Simulation summary

CuK<sub>4</sub>Np<sub>3</sub>O<sub>12</sub> in I4/mmm, tetragonal was studied in r²SCAN, where its net moment equals 0.10 μB per atom.
Within r²SCAN, Sn-119 Moessbauer spectrometry of BiHf<sub>6</sub>Sn in Pm-3, cubic is found to have an isomer shift against CaSnO3 or SnO2 (Sn) of 1.42 mm/s and a quadrupole splitting (Sn) of 0.00 mm/s.
Within r2SCAN+rVV10, Fr<sub>2</sub>H<sub>3</sub>K in Immm, orthorhombic is found to have an electrons per atom (filled shells, K 3p) of 6.0, a band centre from the valence band top (filled shells, K 3p) of -13.54 eV, an electrons per atom (filled shells, H 1s) of 1.6 and a band centre from the valence band top (filled shells, H 1s) of -0.69 eV.
CoFe<sub>2</sub>Zr<sub>3</sub> in Cmmm, orthorhombic was studied in r²SCAN, where its interband ε2 (3 eV) equals 19 and its interband ε2 (5 eV) equals 12.
NbMnRh6 intermetallic in #123 was studied in r²SCAN, where its largest spin moment within a sphere equals 3.87 μB.
Th(C<sub>2</sub>O<sub>4</sub>)<sub>2</sub>·2H<sub>2</sub>O in C2/c, monoclinic was studied in r2SCAN+rVV10 shifted to the HSE06 gap, where its refractive index at 589 nm (at 7° from a) equals 1.58, its refractive index at 589 nm (along b) equals 1.70 and its refractive index at 589 nm (nearly perpendicular to the ab plane) equals 1.76.
Within HSE06, Ag<sub>2</sub>Cl<sub>6</sub>LiMn in P1, triclinic is found to have a sizes of the largest moments within atomic spheres (Mn) of 4.43 μB, a sizes of the largest moments within atomic spheres (Ag) of 0.39 μB and a sizes of the largest moments within atomic spheres (Cl) of 0.13 μB.
AlMnPt<sub>2</sub> in P4/mmm, tetragonal was studied in r²SCAN, where its states at Fermi level with spin-orbit coupling equals 0.19 per eV per atom and its cohesive energy with spin-orbit coupling equals 5.17 eV/atom.
Within r2SCAN+rVV10, CaTe<sub>8</sub>Ti<sub>4</sub> in R-3m, rhombohedral is found to have a net moment of 0.00 μB per atom.
Br<sub>12</sub>Cs<sub>4</sub>CuSb<sub>2</sub> in C2/m, monoclinic was studied in r2SCAN+U+rVV10, where its states at the Fermi level per eV per atom of its element (Cu 3d) equals 0.40, its states at the Fermi level per eV per atom of its element (Sb 5s) equals 0.22, its states at the Fermi level per eV per atom of its element (Sb 5p) equals 0.023 and its states at the Fermi level per eV per atom of its element (Br 4p) equals 0.15.
InIr<sub>4</sub>Sc<sub>5</sub> in P4/mmm, tetragonal was studied in r²SCAN, where its unscreened plasma energy of free electrons equals 3.77 eV, its least unscreened plasma energy over polarisations equals 3.66 eV, its lowest plasmon equals 12.59 eV, its plasmonic quality −ε1/ε2 at 633 nm equals 0.38, its sunlight absorbed by an opaque piece equals 41 % and its daylight through a 10 nm film equals 35 %.
Within r²SCAN, In<sub>3</sub>Rh<sub>4</sub>Ta in P4/mmm, tetragonal is found to have a mean Bader charge (Ta) of 1.35 e, a mean Bader charge (Rh) of -0.82 e and a mean Bader charge (In) of 0.64 e.